Simulation summary

According to r²SCAN, an In atom (bonded to 4 O; 1.98 Å from the defect) at an O vacancy (charge +2; the missing O was bonded to 1 In and 2 Ga; nearest metals In at 2.0 Å, Ga at 2.7 Å, Ga at 3.0 Å, Ga at 3.2 Å and Ga at 3.7 Å) in reduced-density amorphous InGaZnO₄ (ρ = 4.75 g cm⁻³) (remark: not checked against measurements; a learned potential made the glass; includes a lasting rearrangement of the glass; without the cell's charged background, about 0.2 eV higher per unit of positive charge; with the core hole its sign may differ) has an In 1s BE shift (initial state only) vs. mean In BE of the defect-free film of 0.57 eV and an initial-state chemical shift of the In 1s XPS binding energy from the same atom's defect-free value of 0.13 eV.